Ag2H2OSe [Pm, monoclinic] by LDA (remark: doubtful: it relaxed to a cell whose proportions differ from the given one's by over 8%) → ΔEf -0.3 eV per atom
CoMn4C2P [I4/mcm, tetragonal] by GGA-PBE → ΔEf 0.0 eV per atom
PbSiSb2 [R3m] by PET-OMAD-S (machine-learned potential) (remark: doubtful: it includes the strain energy of another functional's geometry) → ΔEf 0.3 eV per atom
NbHfC2 [P4/mmm, tetragonal] by GGA-PBEsol → ΔEf -0.8 eV per atom
Ir2Co3Si10 [R-3m] by r²SCAN → ΔEf -0.4 eV per atom
HfCdCl6 [R-3m, rhombohedral] by rev-vdW-DF2 → ΔEf -1.6 eV per atom
InScYN3 [Imm2, orthorhombic] by MS2 (remark: doubtful: it includes the strain energy of another functional's geometry) → ΔEf -1.2 eV per atom
Co4TiSc [F-43m, cubic] by SevenNet-0 (machine-learned potential) → ΔEf -0.4 eV per atom
Sn2Si3Ge5 [I-4m2, tetragonal] by LAK → ΔEf 0.1 eV per atom
Cd3B2Pb3C2 [P-6m2] by r²SCAN (remark: doubtful: it includes the strain energy of another functional's geometry) → ΔEf 1.1 eV per atom
chromous bromide [P-3m1, trigonal] by PBE+D3(BJ) → ΔEf -0.8 eV per atom; vs lab value: CrBr2 (monoclinic, C2/m): formation enthalpy = -302.1 kJ/mol (298 K)
SnCdHgSe3 [P3m1] by GGA-PBEsol → ΔEf -0.3 eV per atom
InSc4N5 [Immm, orthorhombic] by GGA-PBE → ΔEf -1.4 eV per atom
VW3 [Cmmm] by r²SCAN → ΔEf -0.1 eV per atom
HfNbCN [P-6m2] by PET-MAD-S 1.6 (machine-learned potential) → ΔEf -1.1 eV per atom
TaTiO4 [Cmmm] by revPBE → ΔEf -2.8 eV per atom
Ta2SiGe3 [Amm2, orthorhombic] by PBE+SOC (remark: doubtful: it includes the strain energy of another functional's geometry) → ΔEf -0.2 eV per atom
MoTaSSe3 [P3m1, trigonal] by r²SCAN (remark: doubtful: it includes the strain energy of another functional's geometry) → ΔEf -0.9 eV per atom
BST 50/50 [Imm2, orthorhombic] by BLYP → ΔEf -3.5 eV per atom
MgZn2SSe2 [P3m1] by PET-OMat-S (machine-learned potential) → ΔEf -0.9 eV per atom
PbGeSi10 [Cm, monoclinic] by LDA (remark: doubtful: it includes the strain energy of another functional's geometry) → ΔEf 0.1 eV per atom
CdPbSe2 [P4/mmm, tetragonal] by GGA-PBEsol → ΔEf -0.5 eV per atom
AlGa2ScO6 [Cm, monoclinic] by SevenNet-0 (machine-learned potential) → ΔEf -2.6 eV per atom
Ga3In5Ni4 [P-43m, cubic] by LDA (remark: doubtful: it includes the strain energy of another functional's geometry) → ΔEf -0.1 eV per atom